DFT results

Task: estimate the r2SCAN meta-GGA result for LaInGe2 [P42mc].
Answer: formation energy per atom -0.51 eV atom⁻¹

Q: What does r2SCAN+U give for AgCuRuO4 [Imma, No. 74]?
A: The formation energy per atom is -0.84 eV atom⁻¹.

Q: What does r2SCAN meta-GGA give for Ca2AgGaF8 [Cmmm]?
A: The formation energy per atom is -3.25 eV atom⁻¹.

Task: estimate the r2SCAN meta-GGA result for AgPd2Se4 [Fd-3m, No. 227].
Answer: formation energy per atom -0.27 eV atom⁻¹

Q: What does r2SCAN meta-GGA give for CmPdCuSi2 [I-4m2, No. 119]?
A: The formation energy per atom is -0.73 eV atom⁻¹.

Q: What does r2SCAN+rVV10 give for C12H10Cl2HgN2 [P-1]?
A: The formation energy per atom is -0.08 eV atom⁻¹.

Task: estimate the r2SCAN+U result for Li2CoFeO4 [C2/c, No. 15].
Answer: formation energy per atom -1.73 eV atom⁻¹

Q: What does r2SCAN+rVV10 give for AgAu2SiTe4 [I-42m, No. 121]?
A: The formation energy per atom is -0.01 eV atom⁻¹.